First-principles data

With DD-PBE0 on HSE06 geometries, we obtain for Co in an interstitial position neighboring a C substitutional in elemental silicon (charge 0, spin 1/2, about C2v symmetry, nucleus: Si with 4 Si at 2.33 to 2.40 Å and 1 Co at 2.34 Å, 2.34 Å from the atom with the most spin, mean of 2 alike) a ∫(ρ↑ − ρ↓) dV over the atom's Voronoi cell of 0.026 electrons.